Simulation summary

Within r²SCAN, the Al_Ga defect in indium gallium zinc oxide [R3m] is found to have a distance from the Al atom to its nearest neighbour, O (charge 0) of 1.84 Å and a displacement of the Al atom from the lattice site (charge 0) of 0.01 Å.